Calculated properties

DFT-r2SCAN gives NaZr₂S₃ (P3̄m1) a K_0 of 77 GPa.

r2SCAN+rVV10 predicts that SnAs3 (R-3m) has a K_0 of 48 GPa.

DFT-r2SCAN gives CuPdO₂ (Pmna) a K_0 of 174 GPa.

DFT-r2SCAN predicts that Be₄TeO₇ (P6₃mc) has a K_0 of 201 GPa.

r2SCAN+rVV10 predicts that Ni₂SnBr₆ (P3̄1c) has a K_0 of 22 GPa.

DFT-r2SCAN gives NaTcO₂ (R3̄m) a K_0 of 135 GPa.

r2SCAN+D4 gives Nb₂PtTe₆ (C2/m) a K_0 of 30 GPa.

r2SCAN+rVV10 predicts that LiGdGe₃₀Te₂₄Se₈ (Cm) has a K_0 of 38 GPa.

r2SCAN+U predicts that MoSi₂O₇ (Cc) has a K_0 of 20 GPa.

DFT-r2SCAN gives MgIn2N2 (R-3m) a K_0 of 115 GPa.

DFT-r2SCAN predicts that NaNbS₂ (P6₃/mmc) has a K_0 of 83 GPa.

DFT-r2SCAN predicts that ZnAlBO₄ (Pnma) has a K_0 of 193 GPa.

DFT-PBEsol gives Ti₂GaAl₄Ge (Cmmm) a K_0 of 115 GPa.

r2SCAN+rVV10 predicts that Na₂Ba₂O₃ (R3̄m) has a K_0 of 69 GPa.

r2SCAN+U+rVV10 predicts that BiTi(PO4)3 (R-3) has a K_0 of 61 GPa.

r2SCAN+rVV10 gives Pb₁₅TiO₁₇ (Pmm2) a K_0 of 39 GPa.

DFT-r2SCAN gives SrLaMgTaO6 (Pc) a K_0 of 149 GPa.

DFT-r2SCAN gives Bi₄Sc₃InO₁₆ (P2) a K_0 of 150 GPa.

DFT-r2SCAN predicts that Fe₅Co₂Ga (P4/mmm) has a K_0 of 174 GPa.

r2SCAN+rVV10 gives Na₂CuIn₃Hf₃S₁₂ (P1̄) a K_0 of 48 GPa.

DFT-r2SCAN predicts that Ca₆FeCrN₆ (P6̄) has a K_0 of 82 GPa.

DFT-r2SCAN gives TlZnO(AsO₄) (Pnnm) a K_0 of 67 GPa.

DFT-r2SCAN predicts that Y₆Al₂O (Fm3̄m) has a K_0 of 65 GPa.

r2SCAN+rVV10 predicts that Zn₄Se₃Cl₂ (P2₁) has a K_0 of 35 GPa.

DFT-r2SCAN gives KNa₃SiO₄ (P1̄) a K_0 of 58 GPa.

DFT-r2SCAN predicts that RbHf₈N₉ (P3̄m1) has a K_0 of 210 GPa.

DFT-r2SCAN gives V₂O₅ (Pnnm) a K_0 of 47 GPa. Experimentally, V2O5 (Pmmn) has a bulk modulus of 50 GPa.

DFT-r2SCAN predicts that TaWGaB₂ (Pmmn) has a K_0 of 265 GPa.

DFT-r2SCAN gives BaAuGe (P6₃/mmc) a K_0 of 54 GPa.

DFT-r2SCAN gives Ta₃NbMn₄Co₈Sb₈ (C2) a K_0 of 143 GPa.

r2SCAN+rVV10 gives CsC₈Te (P1̄) a K_0 of 61 GPa.

DFT-r2SCAN predicts that RaScO3 (Pm-3m) has a K_0 of 124 GPa.